Q: What does HSE give for tetragonal Tl2BeSnTe4 (space group I-42m)?
A: The computed least direct gap is 0.95 eV, the computed band gap with spin-orbit coupling is 0.74 eV and the computed least direct gap with spin-orbit coupling is 0.76 eV.

Task: estimate the r²SCAN result for NbV4Fe5 (space group P4/mmm).
Answer: site moments (Nb) -0.19 μB

Q: What does r²SCAN+rVV10 give for monoclinic Rb2ThI4Br2 (space group C2/m)?
A: The field gradient Vzz (Br) is 2.86 ×10²¹ V/m², the field gradient's asymmetry (Br) is 0.65, the quadrupole coupling size (Br) is 21.3 MHz and the highest NQR line (Br) is 11.4 MHz.

Task: estimate the r²SCAN result for orthorhombic NdRu2B2 (space group Fddd).
Answer: unscreened plasma energy of free electrons 2.90 eV, least unscreened plasma energy over polarisations 2.11 eV, lowest plasmon 15.73 eV, sunlight absorbed by an opaque piece 48 %, daylight through a 10 nm film 23 % and width of hyperbolic range 0.00 eV